Simulation summary

When one impact of a neutral 25 eV He atom on pristine tungsten (100) surface (perpendicular impact on a slab at 0 K, lateral offsets of 0.42 Å from an uppermost W and 1.76 Å from W lying 1.5 Å below the top, depth positive below the highest host atom) is calculated with r2SCAN molecular dynamics (remark: one trajectory, not a mean), the projectile–nearest-atom separation at 13 fs is 1.93 Å, the projectile–nearest-atom separation at 15 fs is 2.01 Å, the projectile–nearest-atom separation at 16.9 fs is 2.28 Å, the projectile–nearest-atom separation at 20.8 fs is 3.17 Å and the projectile–nearest-atom separation at 22.7 fs is 3.71 Å.
We ran r2SCAN molecular dynamics on one impact of a neutral 6.8 eV Xe atom on pristine platinum (111) surface (approach at 45° from perpendicular, extrapolated incoming path passing two first-layer Pt atoms at 1.63 and 1.95 Å, target temperature 0 K, depth increasing inward from the highest host atom) (remark: one trajectory, not a mean) and found that its projectile–nearest-atom separation at 132.3 fs is 2.30 Å, its projectile–nearest-atom separation at 189.7 fs is 2.52 Å, its projectile–nearest-atom separation at 244.4 fs is 3.12 Å, its projectile–nearest-atom separation at 298.7 fs is 3.98 Å and its projectile–nearest-atom separation at 353.4 fs is 4.63 Å.